DFT results

cesium magnesium tribromide [P6_3/mmc]; PBEsol; frequency of the lowest Γ-point optical mode (negative values denote imaginary frequencies) 29.65 cm^-1
PdSr2Ge [Amm2]; r2SCAN; D_calc 5.071 g/cm3; mean NN distance 2.828 angstrom; cell parameter a 4.578 angstrom; length of lattice vector b 4.796 angstrom; unit-cell parameter c 10.57 angstrom; average nearest-neighbor distance at the 13-coordinate Sr site 3.617 angstrom
Ga2Mg3O6 [R3m], -2.4% biaxial strain parallel to (0001), zero out-of-plane strain; r2SCAN (remark: without LO-TO splitting); highest-frequency Γ mode without LO–TO splitting 743 cm^-1
TiHfNS [P-3m1]; r2SCAN; V/N 13.3 Å^3/atom
MgZn5Se6 [P3m1]; r2SCAN (remark: without LO-TO splitting); highest-frequency Γ mode without LO–TO splitting 328 cm^-1
Ga2YGe2 [P-3m1], in the unit cell of YAl2Ge2; LDA; D(E) averaged from about 0.2 eV below to about 0.2 eV above EF 0.359 states/eV per atom
SrZrO3 [Imma]; optPBE-vdW; calculated minimum direct energy gap 3.721 eV
AgCsSeF6 [P312]; PBEsol; elastic stiffness c33 20.46 GPa; elastic stiffness c44 8.58 GPa; Poisson's ratio from the Hill-averaged bulk and shear moduli 0.370; polycrystalline longitudinal elastic wave velocity vl 2.781 km s⁻¹; isotropic aggregate VS 1.262 km s⁻¹; Debye temperature from elastic constants 153.2 K
W2TiCN2 [P3m1]; PET-OMat-S (machine-learned potential); frequency of the lowest Γ-point optical mode (negative values denote imaginary frequencies) 104.2 cm^-1
Ge3S4Se2 [C2/m]; rev-vdW-DF2; V/N 21.3 Å^3/atom
AcMgGeBr [R-3m], pressure: 0.5 GPa; DD-PBE0; calculated band-gap energy 1.43 eV
Pt2PdFe [P4/mmm], uniaxial strain ε = +0.75% along [110]; EAM (force field) (remark: without LO-TO splitting); highest-frequency Γ mode without LO–TO splitting 220 cm^-1
MnCaSe2O8 [C2/m]; r2SCAN (remark: without LO-TO splitting); highest-frequency Γ mode without LO–TO splitting 941 cm^-1
ZrSc2CaO6 [R3], strained +3.6% in shear between [11-20] and [0001]; PBEsol; static dielectric constant 18.8
cooperite (platinum monosulfide), -4.5% biaxial strain parallel to (100), zero out-of-plane strain; PET-MAD-S 1.6 (machine-learned potential); frequency of the lowest Γ-point optical mode (negative values denote imaginary frequencies) 104.6 cm^-1
ordered HfTa1.5Nb0.5N3 [P-6m2]; LDA; D(E) averaged from about 0.4 eV below to about 0.4 eV above EF 0.267 states/eV per atom